GGA-PBEsol predicts that LiHfNO (Pmmn) has a lowest optical-branch frequency at the BZ center (negative for an imaginary mode) of 103.2 cm⁻¹, an average high-frequency dielectric constant of 6.125 and a static refractive index n(0) averaged over directions of 2.475.

r²SCAN gives RbBaBO$_3$ (C2/m) a lowest optical-branch frequency at the BZ center (negative for an imaginary mode) of -67.89 cm⁻¹, an average high-frequency dielectric constant of 3.012 and a static refractive index n(0) averaged over directions of 1.736.

PET-OMat-S (machine-learned potential) predicts that RuNi2Cu (P-6m2) (+1% biaxial strain in the (11-20) plane, other dimensions held) has a lowest optical-branch frequency at the BZ center (negative for an imaginary mode) of 85.40 cm⁻¹.

r²SCAN gives BaCu$_2$HfTe$_4$ (I222) a lowest optical-branch frequency at the BZ center (negative for an imaginary mode) of -44.84 cm⁻¹, an average high-frequency dielectric constant of 7.507 and a static refractive index n(0) averaged over directions of 2.740.

PET-MAD-S 1.6 (machine-learned potential) predicts that Ni$_2$CuSn (I4/mmm) has a lowest optical-branch frequency at the BZ center (negative for an imaginary mode) of 139.7 cm⁻¹.

r2SCAN+D3(BJ) gives Cd$_2$Al$_2$Se$_3$Te$_2$ (P$\bar{3}$m1) a lowest optical-branch frequency at the BZ center (negative for an imaginary mode) of 28.63 cm⁻¹.

PET-OMat-S+D3(BJ) (machine-learned potential) gives lithium niobite (LiNbO$_2$) (-2% biaxial strain in the (10-10) plane) a lowest optical-branch frequency at the BZ center (negative for an imaginary mode) of 73.81 cm⁻¹.

PET-OMAD-S (machine-learned potential) predicts that MgRuPdIn (F$\bar{4}$3m) (-2.4% biaxial strain in the (111) plane) has a lowest optical-branch frequency at the BZ center (negative for an imaginary mode) of 153.6 cm⁻¹.

r²SCAN predicts that ordered GaP$_{0.25}$Sb$_{0.75}$ (Amm2) has a lowest optical-branch frequency at the BZ center (negative for an imaginary mode) of 46.21 cm⁻¹, an isotropic average of the lattice thermal conductivity tensor at 300 K of 18.57 W/m-K and a mean phonon thermal conductivity κ$_{ph}$ at 300 K, excluding phonon-isotope scattering of 18.96 W/m-K.

r²SCAN gives Sc$_2$GeSe (P6$_3$/mmc) a lowest optical-branch frequency at the BZ center (negative for an imaginary mode) of 76.30 cm⁻¹.

r2SCAN+D3(BJ) predicts that GeSn$_2$S$_3$Se$_3$ (R3) has a lowest optical-branch frequency at the BZ center (negative for an imaginary mode) of 67.04 cm⁻¹.

LDA predicts that titanium diselenide (TiSe$_2$) (P6$_3$mc) has a lowest optical-branch frequency at the BZ center (negative for an imaginary mode) of 22.38 cm⁻¹.

r²SCAN gives HfIr2 (Cmmm) a lowest optical-branch frequency at the BZ center (negative for an imaginary mode) of 78.97 cm⁻¹.

GGA-PBEsol gives FeRh$_2$In (P4/mmm) (-3% uniaxial strain along [100]) a lowest optical-branch frequency at the BZ center (negative for an imaginary mode) of 133.9 cm⁻¹.

r2SCAN+D3(BJ) predicts that HRhS$_2$ (Pmn2$_1$) (+2% biaxial strain in the (010) plane, other dimensions held) has a lowest optical-branch frequency at the BZ center (negative for an imaginary mode) of 92.14 cm⁻¹.

HSE12s gives SrIrZn$_2$ (R3m) (-4.5% biaxial strain in the (0001) plane, other dimensions held) a lowest optical-branch frequency at the BZ center (negative for an imaginary mode) of 56.52 cm⁻¹.